crystal  symmetry  theory  remark  ΔEf [eV atom⁻¹]
Rh6MnCuGa8  I4/mmm  PBEsol  -  -0.5
V4CoNi3Si4  Pmm2  vdW-DF-C09  doubtful: it includes the strain energy of another functional's geometry  -0.2
La3NbSb5  P6_3/mcm  r2SCAN  doubtful: it includes the strain energy of another functional's geometry  -1.0
Sc2TiBiO6  R3  LDA  doubtful: it includes the strain energy of another functional's geometry  -3.0
In4PAsBiSb  Pm  PBEsol  -  -0.1
Rh3CuZn4  Cmcm  BEEF-vdW  doubtful: it includes the strain energy of another functional's geometry  -0.4
LaSbS  P4/nmm  PET-MAD-S 1.6 (machine-learned potential)  -  -1.9
Ba2BiTaO6  R-3  r2SCAN  doubtful: it includes the strain energy of another functional's geometry  -2.8